DFT results

| compound | symmetry | system | functional | remark | result |
|---|---|---|---|---|---|
| MgInBr3 | Pnma | (010) surface, 5.9 Å film | HSE | - | VBM depth below vacuum 6.77 eV |
| KGaTe2 | I-42d | - | GGA-PBEsol | - | cell volume per atom 35.2 A^3/atom |
| Sn2CuCo | #187 | neutral point defect Sn_{Cu}, 32-atom cell, chemical potentials of the pure elements | GGA-PBEsol | - | defect formation enthalpy ΔHf 0.91 eV |
| LaNi4In6 | I-42m | (001) surface, 4.7 Å film | HISS | - | electron work function 4.13 eV |
| Cd3Se2Te | #119 | - | GGA-PBEsol | doubtful: it relaxed to a cell whose proportions differ from the given one's by over 8% | cell volume per atom 30.1 A^3/atom |
| Mo2NbSe4Te2 | #8 | - | r2SCAN+D3(BJ) | - | average layer spacing d_avg 6.624 angstrom |
| TiNaKF6 | #149 | neutral point defect Cu_{i}, supercell size: 27 atoms | GGA-PBEsol | - | calculated maximum bandgap in the neighbourhood of the Fermi energy 2.138 eV; calculated HOMO-LUMO gap 0.000 eV |
| Pd3Mg4 | #148 | point defect Ag_{Pd}, site fraction 1/12 | DFT-LDA | doubtful | density of states within about 0.4 eV of the Fermi energy 0.379 states/eV per atom |
| MgSc3N | P1 | S substituting for N (site 2 of 2), 1 in 6 | DFT-LDA | doubtful: it includes the strain energy of another functional's geometry | substitution energy 0.91 eV |
| ThZrTiO6 | Cm | (010) surface, 5.8 Å film | HSE | - | VBM depth below vacuum 7.04 eV |
| ordered MoSSe0.5Te0.5 | #6 | isolated sheet, 4-layer | r²SCAN | doubtful | E_vac − E_CBM 3.81 eV |
| ZrCuGeAs | P4/nmm | Ni substituting for Cu, 1 in 8 | r²SCAN | - | density of states within about 0.4 eV of the Fermi energy 0.201 states/eV per atom |